crystal; system; functional; remark; result
Si(100)-(2×1) surface with every surface dimer terminated by one Cl per atom; "etch step (*Si)2(*SiCl)SiCl + Cl(g) → (*Si)(*SiCl)SiCl2 + *Si (Cl• breaking the Si-Si back bond; doped with P; P in place of a subsurface Si, two bonds from the site), 1.18 nm² cell"; r2SCAN+rVV10; "the radical is already chemically bound; without the halogen atom's spin-orbit coupling"; ZPE correction to E_ads before reaction 0.02 eV
clean Al(111); reaction Ti(NMe2)4 → Ti(NMe2)3* + NMe2* (dissociative adsorption), 1.10 nm² cell; r2SCAN+rVV10; -; "ZPE(adsorbed state before reaction) − ZPE(separated reactants) 0.02 eV; ΔE_ZPE of the product state, referenced to the separated reactants -0.01 eV"
otherwise H-covered Si(001)-2×1 with rebonded SB steps; reaction B2H6(g) → BH3* + BH3(g) (dissociative adsorption) at two neighbouring rebonded atoms at a step's foot (bare Ge and bare Ge), 4.73 nm² cell; r2SCAN+rVV10; -; "ZPE(adsorbed state before reaction) − ZPE(separated reactants) 0.01 eV; change in zero-point energy from the separated reactants to the separated products -0.25 eV"
Ge(100)-(2×1) surface with every surface dimer terminated by one Cl per atom; etch step (*Ge)2(*GeCl)GeCl + Cl2(g) → (*Ge)(*GeCl)GeCl2 + *GeCl (Cl2 breaking the Ge-Ge back bond), 1.28 nm² cell; r2SCAN+rVV10; -; "ZPE correction to E_ads before reaction 0.01 eV; zero-point contribution to the reaction energy, referenced to the separated reactants and taken to the product 0.03 eV"
hydroxylated (110) face of rutile SnO2 with 4.7 terminal OH and 4.7 bridging OH per nm²; reaction O-H* + In(acac)3 → O-In(acac)2* + Hacac (first ligand exchange), 1.29 nm² cell; r2SCAN+rVV10; sensitive to the slab's thickness; "ZPE(adsorbed state before reaction) − ZPE(separated reactants) -0.01 eV; change in zero-point energy from the separated reactants to the separated products 0.01 eV"
bare Cu2O(111); reaction AlMe3 → AlMe2* + Me* (dissociative adsorption), 1.24 nm² cell; r2SCAN+rVV10; "includes a rearrangement of the surface; the reference surface relaxed to a lower form"; change in zero-point energy upon adsorption, before any reaction 0.00 eV
GaN(0001) with three Cl for every four top Ga atoms; ligand transfer Cl* + Hacac → acac* + HCl, which hands acac to a top Ga atom (originally bonded to 3 N and 2 Cl), 1.05 nm² cell; r2SCAN+rVV10; the polar slab has an unscreened field; ZPE correction to E_ads before reaction 0 eV
(0001) face of β-Si3N4 bearing 6.0 NH2 and 6.0 NH per 100 Å²; "reaction N-SiH2(NHtBu)* + NH2 → N-SiH(NHtBu)* + NH3 (hydrogen abstraction by a radical; following N-H* + SiH2(NHtBu)2 → N-SiH2(NHtBu)* + tBuNH2; the grafted Si is bonded to one NH of the surface), 1.50 nm² cell"; r2SCAN+rVV10; no other adsorption site was searched; change in zero-point energy upon adsorption, before any reaction 0.07 eV
chlorinated (-111) facet of m-HfO2 carrying 9.2 Cl per square nanometre; ligand transfer Cl* + HI → I* + HCl, which hands I to a top Hf atom (originally bonded to 4 O and 3 Cl), 1.31 nm² cell; r2SCAN+rVV10; includes the strain of a crowded layer; ZPE correction to E_ads before reaction 0.03 eV
low-cristobalite SiO2(101) carrying 4.9 single (Q³) SiOH groups per 100 Å²; "reaction Sn-O-H* + InMe3 → Sn-O-InMe2* + CH4 (next cycle's ligand exchange; following O-H* + SnCl4 → O-SnCl3* + HCl and then O-SnCl3* + H2O → O-SnCl2(OH)* + HCl and then O-SnCl2(OH)* + H2O → O-SnCl(OH)2* + HCl and then O-SnCl(OH)2* + H2O → O-Sn(OH)3* + HCl; the grafted Sn is bonded to one O and one OH of the surface), 1.63 nm² cell"; r2SCAN+rVV10; the starting surface has a lower form; change in zero-point energy upon adsorption, before any reaction 0.05 eV
hydroxylated Al2O3(0001) of the α phase, with 15.3 bridging OH groups per nm²; reaction O-H* + YCp3 → O-Y(C5H5)2* + CpH (first ligand exchange), 1.37 nm² cell; r2SCAN+rVV10; a ligand has slipped in that state; change in zero-point energy upon adsorption, before any reaction -0.05 eV
hydroxylated m-ZrO2(-111) slab carrying 4.5 bridging OH groups per square nanometre; reaction O-H* + Zr(NEt2)4 → O-Zr(NEt2)3* + HNEt2 (first ligand exchange), 1.33 nm² cell; r2SCAN+rVV10; includes a rearrangement of the surface; change in zero-point energy upon adsorption, before any reaction -0.02 eV